DFT results

crystal; space group; method; g(EF) [per eV per atom]
AgAuSe; C2/m; r²SCAN; 0.064